We ran Boltzmann equation in r²SCAN on monoclinic ordered Ta₀.₅Nb₀.₅O₂ [C2/m] and found that its fraction of the phonon thermal conductivity carried by interband tunneling at 300 K (r2SCAN BTE) is 1.88 %, its lattice thermal conductivity anisotropy ratio κ_max/κ_min at 300 K (BTE, r2SCAN) is 1.65, its lattice contribution to the thermal conductivity along the least conducting axis at 300 K, calculated by solving the BTE with the r²SCAN functional is 8.97 W/(m K), its mean phonon Γ/ω at 300 K (r2SCAN BTE) is 1.14 % and its r2SCAN direction-averaged lattice thermal conductivity κL at 300 K is 11.3 W/(m K).
When orthorhombic SnSr₂ [Pnma] is calculated with Boltzmann equation in r²SCAN, the fraction of the phonon thermal conductivity carried by interband tunneling at 300 K (r2SCAN BTE) is 11.88 %, the lattice thermal conductivity anisotropy ratio κ_max/κ_min at 300 K (BTE, r2SCAN) is 1.06, the lattice contribution to the thermal conductivity along the least conducting axis at 300 K, calculated by solving the BTE with the r²SCAN functional is 1.02 W/(m K), the mean phonon Γ/ω at 300 K (r2SCAN BTE) is 2.04 %, the mean κ_lat at T = 300 K obtained by solving the phonon Boltzmann equation with r2SCAN force constants is 1.06 W/(m K) and the average lattice thermal conductivity at 300 K for a grain size of 20 nm (r2SCAN) is 0.656 W/(m K).
We ran Boltzmann equation in r²SCAN+rVV10 on Mg4ZnSe5 [R3m] and found that its fraction of the phonon thermal conductivity carried by interband tunneling at 300 K (r2SCAN BTE) is 0.98 %, its lattice thermal conductivity anisotropy ratio κ_max/κ_min at 300 K (BTE, r2SCAN) is 1.40, its lattice contribution to the thermal conductivity along the least conducting axis at 300 K, calculated by solving the BTE with the r²SCAN functional is 10.75 W/(m K), its mean phonon Γ/ω at 300 K (r2SCAN BTE) is 0.74 %, its mean κ_lat at T = 300 K obtained by solving the phonon Boltzmann equation with r2SCAN force constants is 13.62 W/(m K) and its average lattice thermal conductivity at 300 K for a grain size of 20 nm (r2SCAN+rVV10) is 3.75 W/(m K).
We ran Boltzmann equation in r²SCAN on tetragonal ordered Mg₀.₂₅Zn₀.₇₅Te [I-42m] and found that its fraction of the phonon thermal conductivity carried by interband tunneling at 300 K (r2SCAN BTE) is 0.86 %, its lattice thermal conductivity anisotropy ratio κ_max/κ_min at 300 K (BTE, r2SCAN) is 1.06, its lattice contribution to the thermal conductivity along the least conducting axis at 300 K, calculated by solving the BTE with the r²SCAN functional is 11.96 W/(m K), its mean phonon Γ/ω at 300 K (r2SCAN BTE) is 0.99 % and its r2SCAN direction-averaged lattice thermal conductivity κL at 300 K is 12.5 W/(m K).